First-principles data

With rev-vdW-DF2, we obtain for Sn₂PtS₆ (P-3m1, #164) (remark: without LO-TO splitting) a top zone-centre optical mode of 344 cm^-1.
Calculations on CoAg2SnTe4 (I-42m) with MS0 (remark: not the ground state) yield a magnetic moment per atom of 0.36 μB per atom.
With LDA, we obtain for Sr₂ZnO₃ (Pnma, #62) (remark: doubtful: it includes the strain energy of another functional's geometry) a formation energy from the elements of -2.78 eV per atom.
With HSE06, we obtain for Ag₃AuInSn (P3m1, #156) (using the Pd₃AuInSn cell parameters) an electronic density of states near the Fermi level (within about 0.2 eV) of 0.240 states/eV per atom.
With HISS, we obtain for La₂PdCuGe₂ (P-6m2, #187) (+2.4% [1-100] uniaxial strain) an electronic density of states near the Fermi level (within about 0.2 eV) of 0.332 states/eV per atom, an E_strained − E_unstrained of 4.335 meV atom⁻¹ and a tension-positive uniaxial stress of 2.677 GPa.
Calculations on In₂GaN₃ (Pm, #6) with GFN1-xTB (tight binding) yield a B0 of 84 GPa.
With r2SCAN, we obtain for Cu₃PTe₄ (P-43m, #215) a formation energy from the elements of -0.02 eV per atom.
Calculations on TiCu₂ (P6/mmm, #191) with PBEsol yield an electronic density of states near the Fermi level (within about 0.4 eV) of 0.701 states/eV per atom.